DFT results

PBE gives Cd2SnCuO4 [Pmm2] a heat of formation of -0.83 eV per atom.
SevenNet-0 (machine-learned potential) predicts that In2AlGaO6 [Cm] (-1.5% isotropic strain within the (100) plane) has an E_strain of 4.058 meV/atom and an average of the two in-plane principal stresses (tension taken as positive) of -3.498 GPa.
MACE-MPA-0+D3(BJ) (machine-learned potential) gives lithium bismuthate (LiBiO3) [R-3c] a lowest optical phonon frequency at Γ (imaginary shown as negative) of -153.2 cm⁻¹.
PBEsol gives Na2Ti2Sb2O [I4/mmm] (+1.2% isotropic strain within the (001) plane) a net spin moment of 0.03 μB/atom.
rSCAN predicts that a 2D sheet of GST-124 (GeSb2Te4) (+1% uniaxial strain along the shortest lattice vector) (remark: doubtful) has an IP of 4.76 eV.
PBEsol predicts that CoCuAl [F-43m] has an a of 5.465 Å, a mass density of 6.082 g cm⁻³ and an average nearest-neighbor distance of 2.367 Å.
PBE predicts that TiCrO3 [R3c] has an atomic volume of 10.1 Å³/atom.
PBEsol gives Ba2SnPbO6 [P4/mmm] an a of 4.212 Å, a c of 8.435 Å, a mass density of 7.729 g cm⁻³, an average nearest-neighbor distance of 2.254 Å, a minimum first-shell distance around Ba of 2.947 Å and a first-shell Ba bond distance (max.) of 3.014 Å.
PBEsol gives α-quartz SiO2 [P3221] a total energy with respect to the C2/c structure of -17.53 meV/atom.
PBE predicts that a 2D sheet of manganous iodide (MnI2) (-2% uniaxial strain along the shortest lattice vector) has an electron affinity of 4.07 eV.
PBE gives Mg4HfSiO8 [C2/m] (-2% strain applied along the [010] axis) a first-shell O bond distance (max.) of 2.145 Å and a strain averaged over the two transverse directions of 0.564 %.
PBEsol predicts that MgNiTi2O6 [R3] (at 2.5 GPa) has a largest local spin magnetic moment μ_spin of 1.482 μ_B.
PBE predicts that ReAl6 [Cmcm] (+0.8% uniaxial strain along [100]) has an electronic DOS in a window of about ±0.4 eV centered on the Fermi energy of 0.245 states/eV per atom.
PBE gives TiSi2O6 [C222] (at p = 3 GPa) an atomic volume of 15.5 Å³/atom.
SevenNet-0 (machine-learned potential) predicts that CdZnTe2 [R-3m] has a heat of formation of -0.26 eV per atom.
PBE gives BiSbO2Te2 [Cmmm] (at 4.5 GPa) a calculated E_g of 0.00 eV.